DFT results

InAl2As3 in Cc by SCAN0 → energy at which optical absorption first reaches 10 per micrometre 3.726 eV, reflectivity R(λ = 589 nm) 24.51 %, refractive index at a wavelength of 589 nm 2.961, optical constant k at λ = 589 nm 0.000, refractive index at a wavelength of 193 nm 2.119, optical constant k at λ = 193 nm 2.798
Cd3HgSe2Te2 in Amm2 by mBJ → energy at which optical absorption first reaches 10 per micrometre 2.349 eV, reflectivity R(λ = 589 nm) 23.52 %, refractive index at a wavelength of 589 nm 2.845, optical constant k at λ = 589 nm 0.312, refractive index at a wavelength of 193 nm 1.943, optical constant k at λ = 193 nm 1.638